Simulation summary

[DFT-r2SCAN] InP (F-43m), ordered alloy with Si on 1 of 8 In sites, neutral In7SiP8 cell of symmetry F-43m, in tension along [111], other stresses relaxed: shortest interatomic distance d(Si–P) at the highest stress for pairs that were neighbours before straining = 2.32 Å, largest separation of initially neighbouring silicon and phosphorus atoms at the highest stress reached = 3.11 Å, shortest interatomic distance d(In–P) at the highest stress for pairs that were neighbours before straining = 2.53 Å, largest separation of initially neighbouring indium and phosphorus atoms at the highest stress reached = 2.96 Å